According to DFT-LDA, Cu2Sn3 (R-3c) (remark: doubtful: it includes the strain energy of another functional's geometry) has an enthalpy of formation of 0.03 eV atom⁻¹.
According to DFT (PBEsol), a La3Pd3Ge(010) slab (Imm2) (8.6 Å film) has a mean density of states in a window of roughly ±0.2 eV centred on EF of 0.714 states/eV per atom.
According to DFT (r2SCAN), a neutral Ti-site vacancy in Sc4TiN5 (I4/mmm) (50-atom cell, from the pure elements) has a defect formation enthalpy ΔHf of 4.44 eV.
At the AM05 level, a neutral Sn-on-Ni antisite in Ni3InSnSe2 (R-3m) (28-atom cell) shows a mean density of states in a window of roughly ±0.4 eV centred on EF of 0.515 states/eV per atom.